MoSeTe (R3m, no. 160) by PBE+D3(BJ) (remark: without LO-TO splitting) => highest optical phonon frequency at Γ 319 cm-1
SnGeO4 (Cmmm), +1.8% shear strain between [001] and [010] by GW (G0W0 from PBE) => computed electronic band gap 2.6 eV
Cu3Au3Sn2 (P-6m2), +1.6% biaxial strain in the (10-10) plane by GGA-PBE => computed electronic band gap 0.0 eV
Ba₂BiTaO₆ (P4/mmm, no. 123), at 7.5 GPa by GGA-PBEsol (remark: doubtful) => electronic density of states near the Fermi level (within about 0.2 eV) 0.109 states/eV per atom
CaCd2P2 (P-3m1), +2% biaxial strain in the (0001) plane by PBE+D3 => electron effective mass m* 0.16 m₀
CdMnO2 (R-3m), +1.2% biaxial strain in the (0001) plane by SevenNet-l3i5 (machine-learned potential) => E_strain 1.987 meV per atom, ⟨σ_∥⟩ (tension positive) 2.119 GPa
Nb₆AlP (Pm-3, no. 200) by PET-OMAD-S (machine-learned potential) => polycrystalline longitudinal sound velocity 5.555 km s⁻¹, transverse sound velocity v_t of the polycrystalline aggregate 2.883 km s⁻¹, θ_D from elastic constants 378.7 K
wurtzite MgO (P63mc), +1% biaxial strain in the (11-20) plane by PBE0@PBE => computed electronic band gap 5.8 eV; vs lab value: unstrained MgO (Fm-3m): band gap 7.67 eV (ground-state structure, not zinc-blende)
CaZn₂Sb₂ (P-3m1, no. 164) by TPSS => electronic density of states near the Fermi level (within about 0.2 eV) 0.037 states/eV per atom
PbZr₃C₂Ge₂ (Cmm2, no. 35) by SevenNet-0 (machine-learned potential) (remark: doubtful: it relaxed to a cell whose proportions differ from the given one's by over 8%) => E_form 0.1 eV atom⁻¹
Co2Ni (Cm) by r²SCAN => shortest Co–neighbor distance in the first coordination shell 2.450 angstrom, largest Co–ligand distance in the first coordination shell 2.480 angstrom
HfSSe (P2/m, no. 10) by SCAN => computed electronic band gap 0.7 eV
HfRu2IrO8 (C2/m) by LDA => E_form -2.0 eV atom⁻¹
NaV2Cr3O8 (Cm) by PBE+U => computed E_CBM − E_VBM over the mesh k-points only (may exceed the true E_g, taken as 0 if below 0.1 eV) 1.88 eV
ScWC₂ (P6₃/mmc, no. 194) by BLYP => volume 12 A^3/atom
InGaSb2N4 (P3m1), on the lattice of InGaAl2N4 by GGA-PBE => electronic density of states near the Fermi level (within about 0.2 eV) 0.186 states/eV per atom